crystal & space group & case & theory & Bader atomic charge of antimony in the transition-state configuration [e] & magnetic moment of Sb at the transition state [μB] & defect relaxation volume in the saddle-point configuration [Å³] & d$_{min}$(Sb-Ta) at the TS [Å] & d$_{min}$(Sb-C) at the TS [Å] \\
\hline
Ta2C & P-3m1 & Sb migration by the interstitial mechanism & DFT (r2SCAN) & -0.81 & 0 & 31.2 & 2.50 & 3.11 \\